Calculated properties

When Al3Cu2PdSc2Zr (#38) is calculated with r²SCAN, the modulus of rigidity is 52.9 GPa, the Young modulus is 138 GPa, the Poisson's ratio is 0.30, the density ρ is 5.39 g/cc, the hydrostatic bulk modulus is 117 GPa and the universal elastic anisotropy index is 0.73.
We ran r²SCAN on PdPtV6 (#200) and found that its modulus of rigidity is 102 GPa, its Young modulus is 260 GPa, its Poisson's ratio is 0.28, its density ρ is 9.14 g/cc, its hydrostatic bulk modulus is 196 GPa and its universal elastic anisotropy index is 0.40.
We ran r²SCAN on B3Ir7Sn4 (#176) and found that its modulus of rigidity is 84.7 GPa, its Young modulus is 225 GPa, its Poisson's ratio is 0.33, its density ρ is 14.5 g/cc, its hydrostatic bulk modulus is 214 GPa and its universal elastic anisotropy index is 0.95.
We ran r²SCAN on AlGeZr2 (#11) and found that its modulus of rigidity is 75.4 GPa, its Young modulus is 188 GPa, its Poisson's ratio is 0.25, its density ρ is 6.08 g/cc, its hydrostatic bulk modulus is 124 GPa and its universal elastic anisotropy index is 0.89.
We ran r²SCAN+rVV10 on BrInO3Te (#14) and found that its modulus of rigidity is 27.5 GPa, its Young modulus is 67.8 GPa, its Poisson's ratio is 0.23, its density ρ is 5.95 g/cc, its hydrostatic bulk modulus is 37.9 GPa and its universal elastic anisotropy index is 2.4.
We ran r²SCAN on As12BaCo4 (#204) and found that its modulus of rigidity is 80.7 GPa, its Young modulus is 195 GPa, its Poisson's ratio is 0.21, its density ρ is 7.19 g/cc, its hydrostatic bulk modulus is 111 GPa and its universal elastic anisotropy index is 0.11.
We ran r²SCAN on Cu4Si4Ti3 (#71) and found that its modulus of rigidity is 85.9 GPa, its Young modulus is 217 GPa, its Poisson's ratio is 0.27, its density ρ is 5.69 g/cc, its hydrostatic bulk modulus is 155 GPa and its universal elastic anisotropy index is 0.17.
When AgInPdZr (#216) is calculated with r²SCAN, the modulus of rigidity is 31.7 GPa, the Young modulus is 88.1 GPa, the Poisson's ratio is 0.39, the density ρ is 9.45 g/cc, the hydrostatic bulk modulus is 134 GPa and the universal elastic anisotropy index is 7.2.
When ClLi4N (#166) is calculated with r²SCAN, the modulus of rigidity is 33.0 GPa, the Young modulus is 78.8 GPa, the Poisson's ratio is 0.19, the density ρ is 1.71 g/cc, the hydrostatic bulk modulus is 42.3 GPa and the universal elastic anisotropy index is 0.14.
We ran r²SCAN on AlC2Nb4P (#187) and found that its modulus of rigidity is 125 GPa, its Young modulus is 310 GPa, its Poisson's ratio is 0.24, its density ρ is 6.65 g/cc, its hydrostatic bulk modulus is 196 GPa and its universal elastic anisotropy index is 0.47.
When As4FeLa4O4Ru3 (#111) is calculated with r²SCAN, the modulus of rigidity is 51.2 GPa, the Young modulus is 131 GPa, the Poisson's ratio is 0.28, the density ρ is 7.31 g/cc, the hydrostatic bulk modulus is 96.6 GPa and the universal elastic anisotropy index is 0.52.
When CdCoDy4 (#216) is calculated with r²SCAN, the modulus of rigidity is 26.9 GPa, the Young modulus is 70.4 GPa, the Poisson's ratio is 0.31, the density ρ is 9.21 g/cc, the hydrostatic bulk modulus is 61.2 GPa and the universal elastic anisotropy index is 0.03.